{"formula": "OsMn", "sg": "Pm-3m", "xc": "r2SCAN", "shear modulus [GPa]": 140, "tensile modulus [GPa]": 355}
{"formula": "ScIrO4", "sg": "P2/c", "xc": "r2SCAN", "shear modulus [GPa]": 74, "tensile modulus [GPa]": 197}
{"formula": "Fe26Mn3", "sg": "R3m", "xc": "r2SCAN", "shear modulus [GPa]": 49, "tensile modulus [GPa]": 133}
{"formula": "Ga4GeSb2Se", "sg": "I-4", "xc": "r2SCAN", "shear modulus [GPa]": 35, "tensile modulus [GPa]": 87}
{"formula": "Ti2HfN2", "sg": "Immm", "xc": "r2SCAN", "shear modulus [GPa]": 141, "tensile modulus [GPa]": 347}
{"formula": "V4Sr4O11", "sg": "Pm", "xc": "r2SCAN+U", "shear modulus [GPa]": 79, "tensile modulus [GPa]": 200}
{"formula": "Rb2AgNbSe4", "sg": "Fddd", "xc": "r2SCAN+rVV10", "shear modulus [GPa]": 9, "tensile modulus [GPa]": 23}
{"formula": "InMn3C", "sg": "Pm-3m", "xc": "r2SCAN", "shear modulus [GPa]": 69, "tensile modulus [GPa]": 173}
{"formula": "MgV2O4", "sg": "I41/a", "xc": "r2SCAN+U", "shear modulus [GPa]": 71, "tensile modulus [GPa]": 187}
{"formula": "Al2FeSi2", "sg": "C2/m", "xc": "r2SCAN", "shear modulus [GPa]": 63}
{"formula": "KAsO2", "sg": "Cc", "xc": "r2SCAN", "shear modulus [GPa]": 14, "tensile modulus [GPa]": 35}
{"formula": "BaSiO3", "sg": "Pnma", "xc": "r2SCAN+rVV10", "shear modulus [GPa]": 28, "tensile modulus [GPa]": 72}